SevenNet-0+D3(BJ) (machine-learned potential) run on Ga₈Te₄Se₃S [P3m1, trigonal] finished: heat of formation = -0.43 eV atom⁻¹
rev-vdW-DF2 run on tungsten disulphide [P6₃/mmc, hexagonal], nanosheet, 1 monolayer (remark: doubtful: it includes the strain energy of another functional's geometry) finished: heat of formation = -0.94 eV atom⁻¹
SevenNet-l3i5 (machine-learned potential) run on Pb₄SnSe₅ [I4/mmm, tetragonal] finished: heat of formation = -0.54 eV atom⁻¹
PBE run on SiGe₃N₄O₂ [P1, triclinic] finished: heat of formation = -0.80 eV atom⁻¹